Calculated properties

formula, space group, method, bulk elastic modulus [GPa]
ordered Sc0.75Ga0.25N, R-3m, PET-OMat-S (machine-learned potential), 198
RuPt2Te6, C2/m, PET-OMAD-S (machine-learned potential), 63